Calculated properties

| Compound | System | Theory | Remark | Common logarithm of the rate coefficient in s⁻¹ for reaction from the adsorbed state at T = 100 °C | Common logarithm of the rate coefficient in s⁻¹ for reaction from the adsorbed state at T = 200 °C | Common logarithm of the rate coefficient in s⁻¹ for reaction from the adsorbed state at T = 300 °C | Common logarithm of the rate coefficient in s⁻¹ for reaction from the adsorbed state at T = 400 °C |
|---|---|---|---|---|---|---|---|
| α-cristobalite SiO2(101) with 4.9 single silanols per nm² | reaction O-AlMe2* + MeOH → O-AlMe(OMe)* + CH4 (co-reactant's ligand exchange; following O-H* + AlMe3 → O-AlMe2* + CH4; the grafted Al is bonded to one O and one OH of the surface), 1.63 nm² cell | transition-state theory on HSE06-D3(BJ)//r2SCAN+rVV10 with a CCSD(T) cluster correction | r2SCAN+rVV10 missed its lab check on barriers | 0.1 | 2.6 | 4.3 | 5.4 |